Measurements on AlAs (F-43m) find an ionisation energy of 6 eV.
Q: What does PBE give for the (110) face of aluminum arsenide (AlAs) (12.2 Å film)?
A: The VBM depth below vacuum is 5.32 eV.

Task: estimate the HSE06 result for a neutral missing Ge atom in rhombohedral GeSnSSe (R3m) (28-atom cell).
Answer: computed energy separation between the highest filled and lowest empty states 0.000 eV

Q: What does PET-OMat-S (machine-learned potential) give for CoNiAl2 (P2/m)?
A: The heat of formation is -0.33 eV/atom.

Q: What does SevenNet-l3i5 (machine-learned potential) give for tetragonal lanthanum copper oxysulfide (LaCuOS) (P4/nmm)?
A: The heat of formation is -2.07 eV/atom.

Measurements on HfSiO4 (amorphous) find a band gap of 6.0 eV.
Q: What does HSE06@PBE give for orthorhombic hafnium silicate (HfSiO4) (Fmmm)?
A: The computed energy band gap is 5.90 eV.

Q: What does PBE give for Al12P9SbAs2 (Cm) (remark: doubtful)?
A: The conduction-band effective mass is 0.33 m₀.

Task: estimate the PBEsol result for the (100) face of tetragonal IrPdGe (P4/nmm) (9.6 Å film).
Answer: N(E) within ~0.2 eV of EF 0.607 states/eV per atom

Task: estimate the HSE06@PBE result for monoclinic WMo3Te3S2Se3 (Pm).
Answer: computed energy band gap 1.12 eV

Q: What does PBEsol give for trigonal In3AlN4 (P3m1)?
A: The heat of formation is -0.32 eV/atom.

Task: estimate the LDA result for a two-dimensional crystal of orthorhombic In2PBr (Pmn2_1) (1 layer).
Answer: CBM depth below vacuum 5.56 eV

Q: What does LAK give for Sr3AsBr3 (Pm-3m)?
A: The volume is 35.5 Å3/atom.

Q: What does PBEsol+D3(BJ) give for the (11-20) face of rhombohedral BaHgO2 (R-3m) (4.2 Å film)?
A: The computed energy band gap is 2.88 eV.

Task: estimate the r2SCAN result for orthorhombic Ta2SiGe (Pmmm).
Answer: N(E) within ~0.4 eV of EF 0.410 states/eV per atom

Task: estimate the PBE result for orthorhombic Rb4MoSe2S2 (Cmm2).
Answer: average distance between each Se atom and its closest neighbour 2.481 Å

Task: estimate the SevenNet-l3i5 (machine-learned potential) result for a neutral Ti self-interstitial in cubic titanium orthosilicate (TiSiO4) (F-43m) (24-atom cell, from the pure elements).
Answer: defect formation enthalpy ΔHf 1.70 eV

Task: estimate the PBE result for the (110) surface of Mo2Pt3Pd (Pmm2) (6.7 Å film).
Answer: E_vac − EF 4.97 eV

Q: What does HSE03 give for the (010) surface of Ge2STe (Cm) (9.9 Å film) (remark: doubtful: the cells may differ in a second way, such as a distortion that only some of them made, so their differences needn't come from the stated change)?
A: The computed smallest direct gap is 0.944 eV.

Q: What does PBEsol give for the (11-20) face of AlB2-type scandium diboride (7.8 Å film) (remark: doubtful)?
A: The N(E) within ~0.2 eV of EF is 0.355 states/eV per atom.

Task: estimate the PET-OMAD-S (machine-learned potential) result for Al substituting for Sn (site 1 of 2) in HfSn2SiO8 (Cmm2) (1 in 8).
Answer: energy of substitution -2.06 eV

Task: estimate the PBE result for In at the Cd position in D019 MgCd3 (1 in 18) (remark: doubtful).
Answer: N(E) within ~0.4 eV of EF 0.314 states/eV per atom

Q: What does HSE06@PBE give for trigonal In2SeS (P-3m1)?
A: The computed energy band gap is 1.19 eV.

Q: What does PBE give for Ta substituting for W in RuWO5 (Pmma) (1 in 4)?
A: The N(E) within ~0.4 eV of EF is 0.217 states/eV per atom.

Task: estimate the PBEsol result for Pt at the Ni position in B20 nickel monosilicide (1 in 16).
Answer: energy of substitution 0.43 eV

Task: estimate the PBEsol result for the (010) face of orthorhombic antimony telluride (Sb2Te3) (Immm) (12.5 Å film) (remark: doubtful).
Answer: N(E) within ~0.2 eV of EF 0.569 states/eV per atom